Task: estimate the r²SCAN result for Hf$_3$AuCu$_2$ (P4/mmm, no. 123).
Answer: near-Fermi-level density of states (DOS, window half-width ≈ 0.2 eV) 1.077 states/eV per atom, ħω_p (directional average) 3.428 eV, ab-plane unscreened plasma frequency 3.744 eV, c-axis unscreened plasma energy 2.687 eV, directionally averaged resistivity–mean free path product 12.55 10⁻¹⁶ Ω m² and bulk resistivity × MFP, basal plane 10.28 10⁻¹⁶ Ω m²

Task: estimate the vdW-DF-cx result for MgAl2Si2 (P-3m1).
Answer: near-Fermi-level density of states (DOS, window half-width ≈ 0.2 eV) 0.171 states/eV per atom

Q: What does GGA-PBEsol give for Cs$_2$AuCdI (P4/nmm, no. 129) (under 4 GPa pressure) (remark: doubtful)?
A: The near-Fermi-level density of states (DOS, window half-width ≈ 0.2 eV) is 0.224 states/eV per atom.

Q: What does r2SCAN+rVV10 give for WMoTiC$_3$ (P$\bar{6}$, no. 174)?
A: The near-Fermi-level density of states (DOS, window half-width ≈ 0.2 eV) is 0.686 states/eV per atom.

Q: What does mBEEF give for Ga$_2$SbS$_4$ (I4/m, no. 87) (remark: doubtful: a missing or small moment may come from starting with too little spin, or none)?
A: The near-Fermi-level density of states (DOS, window half-width ≈ 0.2 eV) is 0.721 states/eV per atom.

Task: estimate the GGA-PBEsol result for MgNiCuZn (F$\bar{4}$3m, no. 216) (under 10 GPa pressure).
Answer: near-Fermi-level density of states (DOS, window half-width ≈ 0.2 eV) 0.388 states/eV per atom and mean Fermi speed 8.210 10⁵ m/s

Task: estimate the HSEsol+SOC result for La$_4$Cd$_3$Ga (R$\bar{3}$m, no. 166).
Answer: near-Fermi-level density of states (DOS, window half-width ≈ 0.2 eV) 1.012 states/eV per atom

Q: What does HSE give for Ta2NbRu (P4/mmm) (-2.25% biaxial strain in the (100) plane)?
A: The near-Fermi-level density of states (DOS, window half-width ≈ 0.2 eV) is 0.417 states/eV per atom, the mean Fermi speed is 6.425 10⁵ m/s, the strain-induced change in total energy is 20.54 meV/atom and the average in-plane stress (σ$_{xx}$ + σ$_{yy}$)/2 (tensile > 0) is -8.586 GPa.